compound; system; functional; net spin on the atom (in its Voronoi cell) [electrons]; net s spin on the atom (in its PAW sphere) [electrons]; net p spin on the atom (in its PAW sphere) [electrons]; net d spin on the atom (in its PAW sphere) [electrons]
beta-trisilicon tetranitride; Cr_Si center, charge 0, spin 1, about Cs symmetry, nucleus: Cr with 4 N at 1.79 to 1.84 Å, part of the defect and with the most spin; HSE06; 1.916; 0.018; 0.010; 1.896